Simulation summary

Formula	Symmetry	System	Functional	Remark	Result	observed
Rh₂ZnO₄ spinel	-	neutral oxygen vacancy (V_{O}), 56-atom simulation cell	DFT-HSE06	-	calculated widest gap near the Fermi level 2.511 eV; calculated gap between filled and empty levels 2.511 eV	undoped Rh2ZnO4 (spinel, Fd-3m): band gap 2.2 eV (approximate value)
Sn3Hf3S6Te4Se2	P3	-	DFT-PBE	-	density of states within about 0.4 eV of the Fermi level 0.183 states/eV per atom	-
SiC(101̄0) surface	No. 194	9.9 Å thick film	DFT-PBEsol	doubtful: it includes the strain energy of another functional's geometry	surface energy 3.29 J/m²	SiC (phase not stated): mean surface energy 2.8 J/m² (ceramic)
rubidium silver iodide (RbAg₂I₃)	No. 63	-	PET-OMAD-S (machine-learned potential)	-	volume 37.3 Å³ per atom	-
Be₂CaCS(112̄0) surface	No. 156	3.4 Å thick film	WC	doubtful: it includes the strain energy of another functional's geometry	surface energy 0.90 J/m²	-
rutile-type RuO₂	-	niobium at the ruthenium position (Nb_{Ru}), 1 of 8 replaced	DFT-PBEsol	-	substitution energy -4.66 eV	-
SnGeSe₂	No. 11	atomically thin sheet, 2-layer slab	HSE06@PBE	-	ionization potential 4.94 eV	-
V₂Zr₂GeSi	No. 99	neutral germanium vacancy (Vac_{Ge}), relative to the pure elements, supercell of 24 atoms	PET-OMat-S (machine-learned potential)	-	defect formation energy 3.90 eV	-
zinc tin telluride (ZnSnTe₃)	No. 160	-	MACE-MPA-0 (machine-learned potential)	-	volume 29.2 Å³ per atom	-
Ir-Pd compound IrPd	No. 123	-	DFT-PBE	-	density of states within about 0.2 eV of the Fermi level 1.293 states/eV per atom; shear modulus (Hill average) 115.4 GPa; Young's modulus (Hill average) 300.9 GPa; elastic constant C11 425.3 GPa; elastic constant C12 155.6 GPa; elastic constant C13 201.2 GPa	-
rutile-type OsO₂	-	neutral osmium vacancy (V_{Os}), 24-site supercell, μ_O at the O-rich limit	DFT (LDA)	doubtful: it includes the strain energy of another functional's geometry	defect formation energy -2.27 eV	-
Al-Cu compound Al₂Cu	No. 164	silver at the copper position (Ag_{Cu}), 1 of 9 replaced	DFT (LDA)	doubtful	density of states within about 0.4 eV of the Fermi level 0.258 states/eV per atom	-
GeBi₂Sb₂Te₇	No. 156	bromine at the tellurium position (Br_{Te}) (site 5 of 7), 1 of 21 replaced	r2SCAN+rVV10	doubtful: it includes the strain energy of another functional's geometry	substitution energy -0.31 eV	-
1T-HfSe₂	-	atomically thin sheet, 4-layer slab	r2SCAN+rVV10	-	cleavage energy 0.31 J/m²	-
thorium titanium boride (ThTiB₄)	No. 65	lanthanum at the thorium position (La_{Th}), 1 of 4 replaced	DFT-PBEsol	-	density of states within about 0.4 eV of the Fermi level 0.379 states/eV per atom	-
Ta-W-Co-Cu compound TaWCo₃Cu	No. 160	neutral copper-on-tungsten antisite (Cu_{W}), 24-atom simulation cell	DFT (LDA)	-	density of states within about 0.4 eV of the Fermi level 1.217 states/eV per atom	-